Calculated properties

Task: estimate the harmonic transition-state theory on rev-vdW-DF2 result for N2H4* dissociation to NH2NH* + H* on CO/Ru(0001) with 9.8 CO species/nm² (1.02 nm² of surface per periodic cell) (remark: this method missed its lab check on clean surfaces' barriers).
Answer: log10 of the forward rate constant in s⁻¹ (200 °C) 2.7, log10 of the forward rate constant in s⁻¹ (300 °C) 4.5, log10 of the forward rate constant in s⁻¹ (400 °C) 5.8 and log10 of the backward rate constant in s⁻¹ (300 °C, per site at unit coverages) -0.9

Task: estimate the harmonic transition-state theory on rev-vdW-DF2 result for the reaction Rh(EtCp)(chd)* → Rh(cyclo[CH2CHCHCHCHCH])(EtCp)* + H* on Rh(211) precovered with 7.3 CO per nm² (1.78 nm² cell, chd: 1,3-cyclohexadiene) (remark: this method missed its lab check on clean surfaces' barriers; the barrier may be far too high, as the path may not begin at the reactant's lowest pose; the barrier may be too low, as DFT didn't follow the whole path; may be too fast, as any rise to the separated fragments isn't counted).
Answer: log10 of the forward rate constant in s⁻¹ (200 °C) -3.5, log10 of the forward rate constant in s⁻¹ (300 °C) -0.6, log10 of the forward rate constant in s⁻¹ (400 °C) 1.4 and log10 of the reaction probability per collision from the gas (300 °C, if the layer doesn't block it) 0.0

Task: estimate the harmonic transition-state theory on optB88-vdW//rev-vdW-DF2 result for the reaction IrCp(CO)2* → IrCp(CO)* + CO* on Ir(111) precovered with 1.2 (Cp) per nm² (1.61 nm² of surface per periodic cell) (remark: the same calculation in rev-vdW-DF2 missed its lab check on clean surfaces' barriers; an adsorbate's ring lies on the surface, and has nearly left its metal; may be too fast, as any rise to the separated fragments isn't counted).
Answer: log10 of the forward rate constant in s⁻¹ (200 °C) 9.0, log10 of the forward rate constant in s⁻¹ (300 °C) 9.7 and log10 of the forward rate constant in s⁻¹ (400 °C) 10.2

Q: What does harmonic transition-state theory on rev-vdW-DF2 give for the reaction MoHCp(CO)3* → MoHCp(CO)2* + CO* on Mo(110) precovered with 9.1 NH per nm² (1.75 nm² cell) (remark: this method missed its lab check on clean surfaces' barriers; an adsorbed state may be short-lived; it may split as it lands; the layer has a lower arrangement that the search missed; may be too fast, as any rise to the separated fragments isn't counted)?
A: The log10 of the forward rate constant in s⁻¹ (200 °C) is 10.0, the log10 of the forward rate constant in s⁻¹ (300 °C) is 10.6 and the log10 of the forward rate constant in s⁻¹ (400 °C) is 11.0.